First-principles data

r²SCAN+rVV10 run on C₈H₁₂O₆P₂ in P2₁/c finished: average electron effective mass = 4.10 m_0
r²SCAN+rVV10 run on C₅H₆Br₂N₂O₂ in Pnma finished: average electron effective mass = 2.40 m_0
r²SCAN+rVV10 run on Na₃CdSbSe₄ in P2₁/c finished: average electron effective mass = 0.52 m_0
r²SCAN+U+rVV10 run on TlCoVCl₆ in C2 finished: average electron effective mass = 14.00 m_0
DFT-r2SCAN run on Ba₂WO₅ in Pnma finished: average electron effective mass = 1.60 m_0
DFT-r2SCAN run on Sn₅O(PO₄)₆ in R-3 finished: average electron effective mass = 1.10 m_0
DFT-r2SCAN run on NaBO₂ in R-3c finished: average electron effective mass = 0.55 m_0
DFT-r2SCAN run on LiBa₅GaN₃F₅ in Pnma finished: average electron effective mass = 2.30 m_0
r²SCAN+rVV10 run on FrNi₂Se₃ in R-3m finished: average electron effective mass = 0.42 m_0
r²SCAN+rVV10 run on Fr₂TlScBr₆ in Fm-3m finished: average electron effective mass = 5.60 m_0
r²SCAN+U run on CaFeF₄ in I4/mcm finished: average electron effective mass = 9.40 m_0
r²SCAN+U run on MnHfF₆ in R-3 finished: average electron effective mass = 0.63 m_0
DFT-r2SCAN run on La₄YN₅ in I4 finished: average electron effective mass = 0.29 m_0
DFT-r2SCAN run on CsMgAcF₆ in Imma finished: average electron effective mass = 0.51 m_0
r²SCAN+rVV10 run on MnN₂Cl₂ in C2/m finished: average electron effective mass = 6.60 m_0
r²SCAN+rVV10 run on RbCuCl₂ in R-3m finished: average electron effective mass = 0.66 m_0
DFT-r2SCAN run on K2LaAcO4 in P2/m finished: average electron effective mass = 0.63 m_0
DFT-r2SCAN run on La₃FeSiS₇ in P6₃ finished: average electron effective mass = 0.94 m_0
DFT-r2SCAN run on RbCr₃S₃ in P6₃/m finished: average electron effective mass = 1.30 m_0
r²SCAN+U run on Sr5Cr3F19 in P1 finished: average electron effective mass = 2.70 m_0
r²SCAN+rVV10 run on SrSnOSe in Pnma finished: average electron effective mass = 0.64 m_0
r²SCAN+U run on Tl₂UCl₆ in C2/m finished: average electron effective mass = 29.00 m_0
DFT-r2SCAN run on BaZnCm₂O₅ in I4/mcm finished: average electron effective mass = 1.30 m_0
DFT-r2SCAN run on CsH2ClF8 in P-1 finished: average electron effective mass = 7.10 m_0